Computed values

When PbSi2C2Sn (P3m1) is calculated with PBEsol, the crystal density is 6.634 g/cc, the average nearest-neighbor distance is 2.193 Å, the a-axis lattice constant is 3.313 Å, the unit-cell parameter c is 21.39 Å and the average of the 4 shortest interatomic distances from the Pb site is 2.979 Å.
When Pt3FeNb2 (R-3m) (keeping the Hf2FePt3 lattice) is calculated with PBE, the D(E) averaged from about 0.2 eV below to about 0.2 eV above EF is 1.213 states/eV per atom, the electron spin polarization in an energy window around EF is -10.68 % and the maximum local spin moment is 2.810 Bohr magnetons.
We ran PBEsol on SnCdHgSe2S2 (C2) and found that its formation energy from the elements is -0.4 eV atom⁻¹.
We ran PET-OMat-S (machine-learned potential) on ordered Hf0.5Ti0.5Si (P21/m) and found that its volume is 16 Å^3/atom.
We ran B3LYP on ScBi2GaO6 (R3) (-1.5% uniaxial strain along [0001], other dimensions held) and found that its calculated band-gap energy is 4.6 eV.
We ran r2SCAN on L12 Pd3Fe and found that its D(E) averaged from about 0.2 eV below to about 0.2 eV above EF is 0.603 states/eV per atom, its mean Fermi speed is 3.954 10⁵ m/s, its electron spin polarization in an energy window around EF is -47.80 % and its maximum local spin moment is 3.479 Bohr magnetons. Measurements on Pd3Fe (Pm-3m) find an ordered moment of 2.72 μB (Cu3Au type, for Fe, ordered state).
When CdHgTe2 (P3m1) is calculated with LDA, the wavenumber of the lowest-lying optical phonon at the Brillouin zone centre (negative if imaginary) is 22.69 cm^-1.
When NaHZnSiO4 (P212121) (under biaxial strain of +1.5% in the (100) plane) is calculated with PW91 (remark: doubtful: the k-points may have missed a band edge, or a crossing of bands), the calculated band-gap energy is 3.6 eV.